Calculated properties

Task: estimate the transition-state theory on r²SCAN+rVV10 result for the reaction In-O-H* + Hf(NMe2)4 → In-O-Hf(NMe2)3* + HNMe2 (next cycle's ligand exchange; following O-H* + InMe3 → O-InMe2* + CH4 and then O-InMe2* + H2O → O-InMe(OH)* + CH4 and then O-InMe(OH)* + H2O → O-In(OH)2* + CH4; the grafted In is bonded to one O and one OH of the surface) on α-cristobalite SiO2(101) surface with a single-silanol density of 4.9 nm⁻² (1.63 nm² cell) (remark: this method missed its lab check on barriers; a barrierless path may exist; a lower path may exist; the products lie above the transition state).
Answer: log10 of the rate constant of crossing the barrier in s⁻¹ (from the adsorbed state, 100 °C) 7.1, log10 of the rate constant of crossing the barrier in s⁻¹ (from the adsorbed state, 200 °C) 8.2, log10 of the rate constant of crossing the barrier in s⁻¹ (from the adsorbed state, 300 °C) 8.9 and log10 of the rate constant of crossing the barrier in s⁻¹ (from the adsorbed state, 400 °C) 9.4

Q: What does one-shot HSE06 on r²SCAN+rVV10 orbitals and geometries give for an m-HfO2 (111) slab in vacuum (P21/c, 5 cation layers) (at +3% biaxial strain, bare) (remark: not checked against measurements)?
A: The surface energy (mean of both faces, relative to the equally strained crystal) is 1.46 J/m2, the energy relative to the bulk monoclinic (P21/c) phase without strain is 521.9 meV per cation and the energy of the equally strained crystal that it was cut from relative to the bulk monoclinic (P21/c) phase without strain is 53.1 meV per cation.

Q: What does ωB97M-V/C-PCM//B3LYP-D4 give for H3O⁺-promoted acid hydrolysis of the Si-F bond of the halogen-etched Si model cluster Si(SiH3)3-F in water (no further explicit waters, etchant at 1 mol/L, direct path with no adduct) (remark: this method missed its lab check; the change with temperature is unreliable; with so few waters the separated reactants lie too high, so the etchant seems too reactive)?
A: The log10 of the Eyring rate per bond in s⁻¹ (80 °C, 1 mol/L of etchant) is -12.1 and the log10 of the Eyring rate per bond in s⁻¹ (160 °C, 1 mol/L of etchant) is -8.5.

Task: estimate the harmonic transition-state theory on r²SCAN+rVV10//rev-vdW-DF2 result for Si2H6* + Cl* → SiH3SiH2* + HCl* on δ-Ni2Si(100) (Ni termination, b < a < c) (remark: the same calculation in rev-vdW-DF2 missed its lab check on barriers; a bond is so stretched that an adsorbate may be little more than its pieces).
Answer: log10 of the backward rate constant in s⁻¹ (300 °C, per site at unit coverages) 8.8

Task: estimate the transition-state theory on r²SCAN+rVV10 result for the reaction O-H* + Hf(NMe2)4 → O-Hf(NMe2)3* + HNMe2 (Hf(NMe2)4 = tetrakis(dimethylamido)hafnium) at a full inhibitor layer of trimethoxy(propyl)silane (bound by Si(nPr)(OMe)3 + H* → SiC5H13O2* + CH4O; 2.0 per nm²), less one molecule per cell, on amorphous TiO2 with 4.1 OH per nm² (1.46 nm² cell, gas at 10 Pa) (remark: not checked against measurements; from a constrained structure, not a true saddle; one patch of a glass that a learned potential made; with estimated vibrations).
Answer: Arrhenius activation energy of the reaction from the adsorbed state (250 °C) 0.05 eV, log10 of the prefactor of the reaction from the adsorbed state in s⁻¹ (250 °C) 9.2, log10 of the rate constant of the reaction from the adsorbed state in s⁻¹ (250 °C) 8.8, log10 of the reverse rate constant in s⁻¹ (250 °C) 2.1 and log10 of the reaction probability per collision (250 °C) -2.6

Q: What does r2SCAN meta-GGA give for an O atom (bonded to 3 In and 1 Zn; 3.82 Å from the defect) at interstitial H (charge +1; as a hydroxyl; nearest metals Zn at 2.3 Å, Zn at 2.4 Å, In at 2.4 Å, Zn at 2.4 Å and In at 2.8 Å) in amorphous indium-zinc oxide (1:2 In:Zn) (remark: such values missed their lab check; a learned potential made the glass)?
A: The quadrupole coupling C_Q of ¹⁷O is 1.75 MHz and the field-gradient asymmetry η is 0.86.

Task: estimate the GGA-PBEsol result for the Σ11 (110)/(-7 -7 12)[1-10] asymmetric tilt grain boundary in bcc W (remark: the same calculation in r2SCAN missed its lab check).
Answer: grain boundary energy 2.668 J/m²

Q: What does HSE06 ΔSCF on r²SCAN+rVV10 geometries give for an N atom (bonded to 3 H, and to Ga of the surface; donating an H bond to O) of intact adsorbed NH3 on InGaZnO4 (amorphous, 6.9 surface OH per nm²) (coverage 0.86 per nm²) (remark: not checked against measurements; one small patch, and a learned potential made the glass; the surface is metastable, as it has a lower form)?
A: The core-level N 1s binding-energy shift (relative to N bonded to 3 H in gaseous NH3) is -0.08 eV.

Task: estimate the ωB97M-V//r²SCAN+rVV10 with a CCSD(T) cluster correction result for the etch step (*N)2(*NH)Si(NH2) + HF(g) → (*N)(*NH)SiF(NH2) + *NH (HF breaking the Si-N back bond (to *N)) on β-Si3N4(0001) with surface densities of 6.0 NH2/nm² and 6.0 NH/nm² (1.50 nm² cell) (remark: r2SCAN+rVV10 missed its lab check on barriers; a higher saddle may lie on the way).
Answer: activation barrier (from the adsorbed state) 1.93 eV and transition-state energy (relative to the separated reactants) 1.30 eV

Q: What does r2SCAN meta-GGA give for a freestanding 0.72-nm-thick (110)-oriented thin film of scandium trialuminide in Pm-3m (5 atomic layers, both faces Al-terminated, with 4.2 O atoms/nm² adsorbed in an ordered layer on the top face)?
A: The density of states at the Fermi level (per atom of the conductor) is 0.298 states/(eV atom).

Task: estimate the HSE06 hybrid DFT result for Mg on Si's site in a stack of amorphous SiO2 between Mo(110) electrodes with 1.8 more O per nm² (3.2 Å from the electrode's outer plane at interface 1, in the amorphous SiO2, at a site bonded to 4 O, 8.9×10¹³ per cm²) (remark: one site in one model; includes another atom's leaving its site; includes a wider rearrangement of the stack; only its sign was checked against measurements).
Answer: shift of the electron barrier (positive if the effective work function rises) -0.11 eV

Q: What does r2SCAN meta-GGA give for O_i in a-In-Ga-O (In:Ga = 2:1) (at a site where it rests at charge 0 as a peroxide ion, with O bonded to In at 2.10 Å, In at 2.12 Å, and O bonded to In at 2.27 Å, In at 2.33 Å) (remark: a learned potential made the glass; not checked against measurements, and a related check on crystals missed; a single hole may be bound too weakly; one site in one model)?
A: The effective correlation energy U is -0.54 eV.

Task: estimate the r2SCAN meta-GGA result for an O atom (bonded to 1 In and 3 Zn; 3.62 Å from the defect) at interstitial H (charge -1; as a hydroxyl; nearest metals Zn at 2.4 Å, Zn at 2.4 Å, Ga at 3.1 Å, In at 3.4 Å and Ga at 3.4 Å) in a-InGaZnO (In:Ga:Zn = 1:1:4) (remark: not checked against measurements; a learned potential made the glass; metals trap two of the electrons, and in HSE06 such forms are almost never as stable as charge +1; without the cell's charged background, about 0.2 eV higher per unit of positive charge; with the core hole its sign may differ).
Answer: initial-state O 1s binding-energy shift (relative to its element's mean in the defect-free film) -0.09 eV and initial-state O 1s binding-energy shift (relative to the same atom without the defect) 0.21 eV

Task: estimate the ωB97X-D3(BJ) result for gaseous Ga(C5Me5) (name: (pentamethylcyclopentadienyl)gallium).
Answer: Ga-C distance (center to ligand) 2.362 Å

Task: estimate the rev-vdW-DF2//r²SCAN+rVV10 result for the reaction Si-H* + MoCl5 → Si-MoCl4* + HCl at a full inhibitor layer of butylphosphonic acid (bound by BuPO3H2 + H* → PC4H10O3* + H2; 5.1 per nm²), less one molecule per cell, on Si(100)-2×1:H, with a single H on every dimer atom (1.18 nm² cell) (remark: not checked against measurements).
Answer: reaction energy (from the separated reactants to the adsorbed products) 2.42 eV

Q: What does scalar-relativistic r²SCAN give for the He + Au system (two neutral atoms in free space) (lowest electronic state found, head-on collision, by centre-of-mass energy) (remark: not checked against measurements)?
A: The distance of closest approach (at 1 eV) is 1.708 Å, the distance of closest approach (at 3 eV) is 1.408 Å, the distance of closest approach (at 10 eV) is 1.139 Å, the distance of closest approach (at 30 eV) is 0.911 Å, the distance of closest approach (at 100 eV) is 0.672 Å and the distance of closest approach (at 300 eV) is 0.4801 Å.

Task: estimate the RPBE//rev-vdW-DF2 result for MoOCl4* → MoOCl3* + Cl* on Mo(110) with 5.3 × 10¹⁴ Cl atoms/cm² present beforehand (1.12 nm² cell) (remark: the layer rearranges into a higher form than its reference, and a lower one may exist; it may split as it lands).
Answer: activation barrier from the adsorbed reactant 0.50 eV and reverse activation barrier from the separately adsorbed products 0.85 eV

Q: What does transition-state theory on rev-vdW-DF2//r²SCAN+rVV10 give for the reaction SiCl2(g) + H* → SiHCl2* (insertion in a surface bond) at a surface Ge atom on hydrogen-terminated Ge(001)-2×1 surface (2.56 nm² cell) (remark: not checked against measurements)?
A: The log10 of the rate of crossing the barrier in s⁻¹ (from the gas at 1 Torr, per free site, 300 °C) is 0.8, the log10 of the rate of crossing the barrier in s⁻¹ (from the gas at 1 Torr, per free site, 400 °C) is 0.9, the log10 of the rate of crossing the barrier in s⁻¹ (from the gas at 1 Torr, per free site, 500 °C) is 1.0, the log10 of the rate constant of crossing the barrier in s⁻¹ (from the adsorbed state, 300 °C) is 7.1, the log10 of the rate constant of crossing the barrier in s⁻¹ (from the adsorbed state, 400 °C) is 7.9 and the log10 of the rate constant of crossing the barrier in s⁻¹ (from the adsorbed state, 500 °C) is 8.6.

Task: estimate the harmonic transition-state theory on optB88-vdW//rev-vdW-DF2 result for CH3C(O)CHC(CH2)O_ad → CH3C(O)CHCCH2_ad + O_ad on IrSi (011) (Si-terminated, axes b < a < c) (remark: the same calculation in rev-vdW-DF2 missed its lab check on barriers).
Answer: log10 of the forward rate constant in s⁻¹ (200 °C) 1.8, log10 of the forward rate constant in s⁻¹ (300 °C) 4.0, log10 of the forward rate constant in s⁻¹ (400 °C) 5.5 and log10 of the backward rate constant in s⁻¹ (300 °C, per site at unit coverages) 9.3

Task: estimate the CCSD(T)//ωB97X-D3(BJ) result for the gas-phase ligand exchange Ni(CH2CHCH2)Cp + SiH2Cl2 → NiCpCl + SiH2ClCH2CHCH2 (remark: not checked against measurements; a large T1 diagnostic).
Answer: reaction enthalpy at 298 K 67.7 kJ/mol

Task: estimate the harmonic transition-state theory on r²SCAN+rVV10//rev-vdW-DF2 result for the surface dissociation step CH2NCCH* + * → CH2NCC* + H* on Ni/Si-terminated NiSi(111) (remark: the same calculation in rev-vdW-DF2 missed its lab check on barriers; the surface itself rearranges; the barrier may be too low, as DFT didn't follow the whole path).
Answer: log10 of the forward rate constant in s⁻¹ (200 °C) -3.3, log10 of the forward rate constant in s⁻¹ (300 °C) -0.4, log10 of the forward rate constant in s⁻¹ (400 °C) 1.7, log10 of the backward rate constant in s⁻¹ (300 °C, per site at unit coverages) 1.6 and log10 of the reaction probability per collision from the gas (300 °C) 0.0

Q: What does r²SCAN + T-matrix give for Cu incorporated on the Si sublattice in 3C-carborundum (neutral, 3 unpaired electrons) (remark: not checked against measurements; leaves out scattering by the defect's spin or reorientation)?
A: The resonant phonon-scattering frequency is 5.2 THz.

Q: What does r2SCAN meta-GGA give for an O atom (bonded to 1 In, 2 Ga and 1 Zn; 2.74 Å from the defect) at interstitial H (charge -1; as a hydroxyl; nearest metals Zn at 2.4 Å, Zn at 2.5 Å, Ga at 2.5 Å, Zn at 2.8 Å and In at 3.1 Å) in a-InGaZnO (In:Ga:Zn = 1:3:2) (remark: such values missed their lab check; a learned potential made the glass; metals trap two of the electrons, and in HSE06 such forms are almost never as stable as charge +1; includes a lasting rearrangement of the glass)?
A: The quadrupole coupling C_Q of ¹⁷O is -2.85 MHz and the field-gradient asymmetry η is 0.68.

Q: What does ωB97M-V//ωB97X-D3(BJ) give for gaseous RuF2(CO)⁺ (cation of: carbonyldifluororuthenium)?
A: The ground-state spin multiplicity is 4.